Calculated properties

crystal, symmetry, case, method, theoretical electronic band gap [eV]
MgCd2Zn2O5, "R3m, No. 160", +1% biaxial strain in the (10-10) plane, HSE06, 1.74
Na3Ag3Sb2, "R-3m, No. 166", "+2% uniaxial strain along [0001], other dimensions held", HSE06, 0.82
Cu2HgSiSeTe3, "Cm, No. 8", -3.6% uniaxial strain along [100], HSE06, 0.88
K4HClBr2, P2/m, +0.75% biaxial strain in the (001) plane, HSE06, 4.79